Crystal, Symmetry, Method, Density [g/cc], Energy relative to competing phases [meV per atom], Cohesive energy per atom [eV/atom], experiment
tetragonal strontium phosphide Sr3P2, I-42d, r2SCAN+rVV10, 3.59, -24, 3.86, Sr3P2 (phase not stated): density 2.68 g/cm³
CaNb2O4, Pmma, r²SCAN, 5.51, 57, 6.63, -